Computed values

| Crystal | Theory | Remark | Energy relative to ½ N2 (at its deepest site) [eV] | Energy relative to an adatom on the pristine sheet (at its deepest site) [eV] |
|---|---|---|---|---|
| one N atom on free-standing graphene with a six-atom hole (one ring) whose 6 rim atoms are replaced by O | rev-vdW-DF2 on r2SCAN+rVV10 geometries | barely checked against measurements; bonds of the sheet break open; new bonds form within the sheet | 1.80 | -2.53 |